DFT results

| Formula | Case | Theory | Remark | O-H stretching mode frequency (harmonic) [1/cm] | O–H distance [Å] | net Bader charge of H [e] |
|---|---|---|---|---|---|---|
| H_i in a melt-quenched a-InGaZnO4 model, dT/dt = -270 K/ps during the quench | charge +1, H bonded to an O whose neighbours are Zn at 1.98 Å, Zn at 1.99 Å, In at 2.13 Å, next O at 1.47 Å from the H | r2SCAN | a learned potential made the glass; this method's wavenumbers just missed their lab check | 2449 | 1.030 | 0.63 |